| crystal | symmetry | method | remark | result |
|---|---|---|---|---|
| Mo7(PO4)2(P2O7)5 | C2/m | r2SCAN+U | the magnetic order is undecided | net spin moment 0.1 μ_B/atom |
| Mn$_{2}$LiO$_{4}$ | Imma | r2SCAN+U+rVV10 | - | max. atomic moment 3.34 μ_B; magnetic polarization J 0.50 T; energy change from FM to the most stable non-FM ordering -9 meV per magnetic atom |
| natisite-type VLi$_{2}$SiO$_{5}$ | - | r2SCAN meta-GGA | - | mass density 3.21 g cm⁻³; ΔE vs. competing phases -7 meV per atom; cohesive energy 5.69 eV atom⁻¹ |
| AgTlB$_{2}$Se$_{4}$ | P2/m | r2SCAN+rVV10 | - | E$_{form}$ -0.1 eV atom⁻¹ |